Simulation summary

bare β-Si3N4(0001), reaction Ti(NMe2)4 → Ti(NMe2)3* + NMe2* (dissociative adsorption), in-plane supercell area of 1.50 nm²
functional: r2SCAN+rVV10
remark: this method missed its lab check on barriers; a lower path may exist; other bonds change too
reverse activation energy: 1.91 eV

oxidative attack of aqueous HO2⁻ on the Si–Ge bond of the SiF3–Ge(GeH3)3 cluster model of SiGe, 3 extra explicit H2O, [etchant] = 1 M, multistep oxidation pathway
functional: PBE0-D3(BJ)/SMD//B3LYP-D4
remark: this method missed its lab check; another path, with a much lower barrier, may be taken instead; ωB97M-V's barriers for Ge and SiGe are far above those from measured etch rates
Δ‡G at 25 °C (greatest increase from the reactants or any preceding local minimum): 28.4 kJ/mol
log₁₀(k_TST/s⁻¹) per bond (25 °C, [etchant] = 1 M): 7.8

Zn2SnO4 (P4122), with 25% of Sn replaced by W (3.1 × 10^21 cm^-3), regularly spaced neutral dopants, constrained to the pristine r2SCAN cell, no SO coupling
functional: TASK on r2SCAN geometries
remark: not checked against measurements
ε̄_d(min) − E_V of the W d level in the conduction band, minority spin: 5.57 eV
bottom of the W d level in the conduction band in the minority-spin channel, referenced to the valence band maximum: 4.91 eV
highest energy of the minority-spin W d-like states in the conduction band above the top of the valence band: 6.44 eV
degree of filling of the minority-spin tungsten d impurity level lying in the conduction band: 0.0 %
W site projection of the spin-minority W d-derived conduction-band state: 63 %

H-decorated B_Si near the interface of SiO2 on Si(001), interface model 3, 3.5 angstroms inside the silicon from interface 1
functional: HISS
remark: one site in one model; not checked against measurements
energy required to remove the H atom to a free neutral atom at fixed defect charge 0: 3.01 eV
energy required to remove the H atom to a free neutral atom at fixed defect charge -1: 1.84 eV
H binding energy with respect to the isolated atom, Fermi energy at the valence-band edge of Si (positive if binding is favourable): 3.01 eV
E_bind (isolated H atom reference, E_F = E_V + E_g/2 of Si, > 0 if bound): 2.33 eV
energy required to remove H as a free atom with E_F at the bottom of the Si conduction band: 1.84 eV

sublimation In2(C4H7O3)2(Me)4(s) → In2(C4H7O3)2(Me)4(g) (C4H7O3 has SMILES COC(=O)C(C)[O-]), molecular crystal, space group P1, 1 formula unit per primitive cell
functional: PBE0-D4//rev-vdW-DF2
remark: the same calculation in rev-vdW-DF2 missed its lab check on differences between like compounds
sublimation energy at 0 K without ZPE: 108.4 kJ/mol
ΔH_sub(298 K): 103.8 kJ/mol
D4 London dispersion contribution to the sublimation energy (no vibrations): 120.1 kJ/mol

CdI2-type hafnium(IV) sulfide, point defect Se_S
functional: DD-RSH-CAM
only stable charge state: 0.00 e

P-substituted Mo site at the tetragonal MoSi2(110)–β-Si3N4(0001) coincidence-lattice interface, substituting on the most open Mo site, one solute atom per 0.53 nm², matched at 3:1 surface cells, rotated by 29.9°, Si3N4 strained by 3.1% and 2.8%
functional: r²SCAN
remark: not checked against measurements; an idealized interface, with no sites tried inside the Si3N4
solute binding energy relative to a substitutional site in bulk MoSi2, negative if bound: -4.73 eV

HfO2 (Pca21), Sc on Hf's site next to a vacancy of O, charge +2, spin 1/2, on the O site with 3 Hf at a mean 2.10 Å, about C1 symmetry, nucleus: O with 2 Hf at 2.06 to 2.18 Å and 1 Sc at 2.09 Å, 2.73 Å from the atom with the most spin
functional: DD-PBE0 on HSE06 geometries
remark: the electron may be partly the host's own; the sign means little, as η is near 1
eQV_zz/h at the ¹⁷O nucleus: -1.13 MHz

Sn at an Hf site in a-Hf41Si11N48, mean across local environments, one per site
functional: r²SCAN
remark: not checked against measurements; a learned potential made the glass; other atoms move most in some hops; some hops end in hardly any well; sites were chosen for an easy hop of the host's atom
E_m (hop into adjacent Hf vacancy): 0.73 eV

RuAl (Pm-3m), randomly placed Mg atoms on Ru sites, 11.8 per 100 lattice sites, or 24% of the Ru sites
functional: GGA-PBEsol
closest Mg···Mg contact: 2.86 angstrom
shortest Mg–Ru distance: 2.77 angstrom
shortest Mg–Al distance: 2.56 angstrom
closest Ru···Ru contact: 2.92 angstrom
shortest Ru–Al distance: 2.42 angstrom
closest Al···Al contact: 2.59 angstrom

diamond(001)-2×1 with H on all other surface sites, reaction NH2* → NH* + H* (decomposition of an adsorbed fragment; the group's H moves to a surface C atom that is bonded to its site) at the two atoms of one dimer (C-NH2 and bare C), A = 1.01 nm² per surface cell
functional: r2SCAN+rVV10
remark: this method missed its lab check on barriers
E_a from the start of the path: 1.55 eV
reverse activation energy: 1.82 eV

2H-tungsten(IV) selenide (P63/mmc, hexagonal), Cl_Se-Cl_Se, 2H polytype, at the measured lattice, charge -1, C2v but nearly D3h symmetry, local vibrational mode: the only one, in a phonon gap
functional: HSE06
remark: its lab check passed, but had no case like this
harmonic frequency ω: 157 cm-1

α-Al2O3 (R-3c), Si on Al's site next to Zr on Al's site, in its lowest form at each charge
functional: DD-r2SCAN
remark: not checked against measurements
relaxation volume in charge state 0: 16.8 Å³
slope of the defect formation energy versus biaxial strain in the (001) plane (tensile positive) for charge state 0: -522 meV/%
dE_f/dε (uniaxial stress ∥ [100], tensile ε > 0, q = 0): -184 meV/%

α-cristobalite SiO2(101) with a single-silanol density of 4.9 nm⁻², band of the O-H stretch of hydrogen-bonded OH bonded to Si (one mode per cell) at the reacting site after the step O-H* + HfCp2Cl2 → O-Hf(C5H5)2Cl* + HCl, in-plane cell area of 1.6 nm²
functional: rev-vdW-DF2
remark: not checked against measurements; the product may have lower forms
I_IR per cell (E ⊥ surface): 170 km/mol

amorphous In-Ga-Zn oxide (In:Ga:Zn = 3:1:1), H atom (neighbours In at 1.84 Å (which has 5 O); nearest O at 2.74 and 2.79 Å; H at 2.05 Å) at an O vacancy holding two H (charge +2; as one H on metal and a hydroxyl; the missing O was bonded to 4 In; nearest metals In at 2.1 Å, In at 2.5 Å, In at 2.6 Å, In at 3.1 Å and In at 3.7 Å)
functional: HSE06 on r2SCAN geometries
remark: such values missed their lab check, which had only other elements; a learned potential made the glass
C_Q (e²qQ/h) of ²H: 0.038 MHz
quadrupolar asymmetry: 0.21

bare (010) surface of NiSi (space group Pnma, b < a and b < c), F atom (bonded to Ta, and to Ni of the surface) of intact adsorbed TaF5, coverage 0.89 × 10¹⁴ cm⁻²
functional: PBEsol ΔSCF on r2SCAN+rVV10 geometries
remark: its lab check passed, but had no case like this; the thin slab distorts; the surface is metastable, as it has a lower form; partly dissociated, with a bond stretched by over 18%; at best metastable, as a reacted form is lower
E_B(F 1s) (E_F = 0, calibrated to one experimental line): 685.02 eV

rutile-structured TiO2 with 2 indium substituted for titanium and 1 missing oxygen atom per 16 formula units, most stable of the configurations tested, unstressed P1 structure, axes as in ideal rutile with a ≤ b
functional: LDA
remark: not checked against measurements; the rutile cell can't hold a distortion that may lower it
lattice parameter a: 4.583 angstrom
lattice constant b: 4.599 angstrom
c-axis length: 2.980 angstrom
volume per formula unit: 31.38 Å³
greatest deviation of any interaxial angle from 90°: 1.6 °

InGaAs2, recoiling In atom, CuAu-ordered zinc-blende lattice, recoiling atom coordinated by 4 As, 144-atom supercell at 0 K, launched roughly 3° away from [100] (56° from the nearest bonded neighbour), 1.9 Å impact parameter on the As atom 4.5 Å ahead, one trajectory, recoil energy 18.8 eV
functional: HSE06 on r2SCAN geometries
remark: not checked against measurements
maximum potential energy along the trajectory relative to the perfect crystal: 14.48 eV

(2×2)-O/Ru(0001) (0.25 ML, hcp hollow), surface Ru atom (bonded to O and 9 Ru, and to Br of the adsorbate; 1.1 Å below the adsorbate-free surface's top heavy atom; one of 2 alike) beside intact adsorbed TiBr4, coverage 0.99 × 10¹⁴ cm⁻²
functional: r2SCAN ΔSCF on r2SCAN+rVV10 geometries
remark: its lab check passed, but had no case like this; partly dissociated, with a bond stretched by over 18%; at best metastable, as a reacted form is lower; a bond of the surface opens
E_B(Ru 3d5/2) (E_F = 0, calibrated to one experimental line): 280.10 eV
ΔBE(Ru 3d5/2) vs. the substrate peak: 0.10 eV
Ru 3d5/2 CLS in the initial-state approximation, relative to the substrate peak: 0.15 eV
Ru 3d5/2 core-level shift from the substrate line (final-state part only): -0.05 eV

Rh(111) (clean surface), ordered monolayer of the thiol C6H6S (R-SH → RS* + ½ H2, R = phenyl), 4.6 × 10¹⁴ molecules/cm², 2 per cell
functional: rev-vdW-DF2
remark: not checked against measurements
ΔE_rxn per molecule (vs uncoated surface + gas, negative if favourable): -2.05 eV
areal reaction energy ΔE/A (uncoated surface and gas as reference, ΔE < 0 favorable): -9.4 eV/nm²
substrate work function before coating: 5.46 eV

gas-phase dissociative ionization e⁻ + W(NtBu)(NMe2)2 → W(NtBu)(NMe2) + NMe2⁺ (rearranged) + 2 e⁻
functional: B2GP-PLYP-D3(BJ)//ωB97X-D3(BJ)
remark: not checked against measurements; a ground state's spin is unsure
minimum energy thermochemically required for the reaction at 0 K: 10.12 eV

tetragonal (P42/nmc) Hf0.5Zr0.5O2 with uncompensated O vacancies on 1.56% of the O sites, epitaxially strained to the (111) plane of the polar phase at -2% biaxial strain, in its own lowest-energy orientation, single Hf16Zr16O63 SQS
functional: GGA-PBEsol
remark: the same calculation in r2SCAN+rVV10 missed its lab check; the tetragonal cell is distorted, and is tetragonal only on average
energy above the polar Pca2_1 film: 19.7 meV per formula unit

wurtzite InN (P63mc), interstitial Li
functional: DD-RSH-CAM + a hydrogenic model with r2SCAN's band mass
remark: an unsure finite-size correction; a lower state may be missing; this method missed its lab check
ε(0/+) − E_v: 0.68 eV
E_c − ε(0/+): 0.00 eV

gas-phase addition of H2O to W((CH3)3CN)2(N(CH3)2)2 giving W((CH3)3CNH)((CH3)3CN)(N(CH3)2)2(OH)
functional: ωB97X-D3(BJ)
net charge on the W atom in reactant 1 by Hirshfeld partitioning: 0.65 e
separation between the H and O atoms of the second reactant's reacting bond: 0.96 angstrom
Mayer bond order in reactant 2 of the H–O bond involved in the reaction: 1.00

solid Cr(C6H7N)(CO)3 (C6H7N has SMILES Nc1ccccc1), molecular crystal, SG P-1, 2 f.u./primitive cell
functional: PBE0-D4//rev-vdW-DF2
remark: the same calculation in rev-vdW-DF2 missed its lab check on differences between like compounds; melting and decomposition are ignored; this method overstates metal-organics' vapor pressures, on average over tenfold
decadic logarithm of the saturation pressure p_sat in Pa at 25 °C: -3.8
decadic logarithm of the saturation pressure p_sat in Pa at 125 °C: 1.2
decadic logarithm of the saturation pressure p_sat in Pa at 175 °C: 2.8
decadic logarithm of the saturation pressure p_sat in Pa at 225 °C: 4.1
T_sub at a vapor pressure of 1 Torr: 425 K

SiCl4(ads) on CoSi(100) (Co/Si-terminated, precovered with Cp at 1.9 × 10¹⁴ cm⁻²), in-plane cell area 1.56 nm²
functional: RPBE//rev-vdW-DF2
remark: the same calculation in rev-vdW-DF2 missed its lab check on clean surfaces; the clean surface's cell may differ in width
adsorption energy penalty vs. the clean surface (positive = weaker binding): 0.09 eV

monoclinic zirconium(IV) oxide, F_O-Y_Zr, charge +1, spin 1/2, on the O site with 3 Zr at a mean 2.09 Å, about C1 symmetry, nucleus: Y with 6 O at 2.17 to 2.40 Å and 1 F at 2.23 Å, part of the defect, 2.4 Å from the atom with the most spin
functional: r2SCAN on HSE06 geometries
N↑ − N↓ in the atom's Voronoi cell: -0.001 electrons

amorphous In-Ga-Zn oxide (In:Ga:Zn = 1:3:2), O atom (neighbours Ga at 1.88 Å (which has 4 O), Ga at 2.00 Å (4 O), Zn at 2.12 Å (5 O), In at 2.29 Å (5 O)), defect-free, quenched sample 6, 1 eV broadening, energy scale calibrated to ZnO's measured peak
functional: r2SCAN with a full core hole
remark: such values missed their lab check; a learned potential made the glass
O K-edge absorption threshold (taken at a cross-section of 0.25 Mb): 532.56 eV
normalized first moment of the O K-edge XAS spectrum over 528–548 eV: 538.34 eV
photon energy of the 1st of 2 absorption maxima at the oxygen K edge: 536.3 eV
energy position of oxygen K-edge XANES peak 2 of 2: 539.0 eV

Si-O bond breaking by H2O, with assistance from H3PO4, in the water-solvated SiF3-OSi(OH)F2 cluster model of SiO2, microsolvated by 3 extra waters, 1 mol/L etchant, associative route
functional: ωB97M-V/SMD//B3LYP-D4
remark: this method missed its lab check
product-complex free energy at 25 °C, referenced to the free reactants: 16.3 kJ/mol

rupture of the Si–O linkage of Si(OH)F2-OSi(OH)3 (a molecular model of SiO2) on attack by HF together with H3PO4 in water, associative reaction path, 1 M etchant as a preformed complex, 3 added explicit waters
functional: ωB97M-V/SMD//B3LYP-D4
remark: this method missed its lab check
ΔE_el(separated reactants → reactant complex): -55.7 kJ/mol
E_el(TS1) − E_el(separated reactants) for Si–F bond formation with H transfer: -38.2 kJ/mol
electronic energy change from the separated reactants to the first intermediate (adduct): -77.9 kJ/mol
E_el(TS2, H transfer) − E_el(separated reactants): -42.8 kJ/mol
electronic energy of the adduct intermediate IM2 with respect to the separated reactants: -45.3 kJ/mol
ΔE(TS3, Si–O cleavage) relative to isolated reactants: -43.2 kJ/mol

hexagonal gallium mononitride, Fe_Ga-P_N, ground-state structure at each charge state q
functional: HSE06
remark: not checked against measurements
ε(-/0) − E_v: 2.61 eV
pressure coefficient of the energy separation from the VBM up to the (0/-1) level: 8 meV/GPa
pressure coefficient of the depth of the (0/-1) charge transition level below the conduction band edge: 30 meV/GPa

bare GaAs(110) surface, C atom (bonded to 3 H and Si; one of 2 alike) of intact adsorbed SiMe2(NMe2)2, coverage 0.74 × 10¹⁴ cm⁻²
functional: HSE06 ΔSCF on r2SCAN+rVV10 geometries
remark: not checked against measurements
C 1s BE shift referenced to C attached to 3 H and one Si in BDMADMS vapor: -0.02 eV